Simulation summary

With SevenNet-0+D3(BJ) (machine-learned potential), we obtain for As_O in ilmenite CdSnO3 (1 in every 24 substituted) a ΔE_sub of 5.01 eV.

With HSE06, we obtain for Bi_Te (site 4 of 4) in Cd5HgS2Te4 (P3m1, #156) (1 in every 12 substituted) (remark: doubtful: it includes the strain energy of another functional's geometry) a ΔE_sub of 2.05 eV.

Calculations on W_Zr (15-fold site) in Zr3AlN (Cmcm, #63) (1 in every 18 substituted) with PBEsol yield a ΔE_sub of 1.63 eV.

With SG4, we obtain for Cu_Mg (site 1 of 2) in Mg3HfZr12 (P4/mmm, #123) (1 in every 6 substituted) (remark: doubtful: it includes the strain energy of another functional's geometry) a ΔE_sub of 0.21 eV.

Calculations on Cr_Al in zinc blende AlN (1 in every 27 substituted) with r2SCAN yield a ΔE_sub of 3.50 eV.

Calculations on Mo_Si in stannite Cu2HgSiTe4 (I-42m, #121) (1 in every 5 substituted) with r2SCAN yield a ΔE_sub of 1.02 eV.

Calculations on Pd substituting for Si in ThSi2-type YSi2 (I41/amd) (1 in 20) with r²SCAN+D3(BJ)-ATM yield a ΔE_sub of -2.74 eV.

With r²SCAN+rVV10, we obtain for Bi_Se (site 2 of 2) in MoSeTe (Imm2, #44) (1 in every 8 substituted) a ΔE_sub of 2.18 eV.

With BEEF-vdW, we obtain for Al_Sn (site 2 of 4) in Au6CuInSn8 (P-3m1, #164) (1 in every 24 substituted) a ΔE_sub of 0.00 eV.

With vdW-DF-cx, we obtain for Pb_Rh in A15 Nb3Rh (1 in every 8 substituted) (remark: doubtful: it includes the strain energy of another functional's geometry) a ΔE_sub of 1.83 eV.

With OFR2, we obtain for In substituting for Ta in D022 TaAl3 (I4/mmm) (1 in 9) (remark: doubtful: it includes the strain energy of another functional's geometry) a ΔE_sub of 3.33 eV.

Calculations on Co_Be in B3 BeTe (1 in every 16 substituted) with r²SCAN+rVV10 yield a ΔE_sub of 1.17 eV.

Calculations on S_N (site 2 of 4) in Y6ScGaN8 (R-3m, #166) (1 in every 24 substituted) with PBEsol yield a ΔE_sub of 0.03 eV.

With r2SCAN, we obtain for Mn_Ge in beta-Ge3N4 (1 in every 18 substituted) a ΔE_sub of 0.96 eV.

With r2SCAN, we obtain for La_Ba (6-fold site) in Ba5Co5O14 (P-3m1, #164) (1 in every 5 substituted) a ΔE_sub of -2.12 eV.

With r2SCAN, we obtain for P_Sb (next to 4 In) in In3Ga3As4Sb2 (Pmm2, #25) (1 in every 4 substituted) a ΔE_sub of -0.53 eV.

With HSE06, we obtain for Pb_Ga in WCr4Ga (F-43m, #216) (1 in every 4 substituted) a ΔE_sub of 2.29 eV.

With HSE06, we obtain for Bi_Ti in Ti3InN (R-3m, #166) (1 in every 21 substituted) a ΔE_sub of 3.72 eV.

Calculations on F_O (next to 2 Ca and 3 In) in CaIn2O4 (Cmcm, #63) (1 in every 16 substituted) with HSE06 yield a ΔE_sub of 0.20 eV.

With MS-B86bl, we obtain for In substituting for Si in Sc2Co3Si (P63/mmc) (1 in 6) (remark: doubtful: it includes the strain energy of another functional's geometry) a ΔE_sub of 2.27 eV.

Calculations on Zn substituting for Ga (site 1 of 4) in Ga4Al4NP7 (P1) (1 in 8) with SevenNet-0 (machine-learned potential) yield a ΔE_sub of 0.32 eV.

Calculations on Sb_S (site 4 of 7) in Cd4Zn3S7 (Imm2, #44) (1 in every 14 substituted) with r2SCAN yield a ΔE_sub of 2.95 eV.

Calculations on Al substituting for Cr (12-fold site) in Cr (Pm-3n) (1 in 32) with mBEEF yield a ΔE_sub of -0.01 eV.

With MACE-MPA-0 (machine-learned potential), we obtain for P_Te (next to 3 Mn and 1 Pd) in MnPdTe2 (R3m, #160) (1 in every 14 substituted) (remark: doubtful: it includes the strain energy of another functional's geometry) a ΔE_sub of 0.30 eV.

Calculations on Na_Ca in SrCaSi4 (I-4m2, #119) (1 in every 5 substituted) with r2SCAN yield a ΔE_sub of 1.72 eV.

With r2SCAN, we obtain for Hg_Zn in Au7Zn (Fm-3m, #225) (1 in every 4 substituted) a ΔE_sub of 0.46 eV.

With HSE06, we obtain for Re_Mo in MoNi3 (P63/mmc, #194) (1 in every 6 substituted) a ΔE_sub of 0.57 eV.

With PBEsol, we obtain for P_C in Sr2IrAuC (P4/mmm, #123) (1 in every 6 substituted) a ΔE_sub of -0.90 eV.

With LDA, we obtain for Pb_Ag in AgNiTe2 (R-3m, #166) (1 in every 7 substituted) (remark: doubtful: it includes the strain energy of another functional's geometry) a ΔE_sub of 0.14 eV.

Calculations on Ga_Pd (site 1 of 4) in keithconnite (Pd20Te7) (1 in every 20 substituted) with r2SCAN yield a ΔE_sub of -0.29 eV.

With BEEF-vdW, we obtain for Co_Ni (site 1 of 5) in MoMnNi14 (P4/mmm, #123) (1 in every 28 substituted) (remark: doubtful: it includes the strain energy of another functional's geometry) a ΔE_sub of 0.04 eV.

With MACE-MPA-0 (machine-learned potential), we obtain for Cu substituting for Ag in Au5Ag (P4/mmm) (1 in 4) a ΔE_sub of 0.22 eV.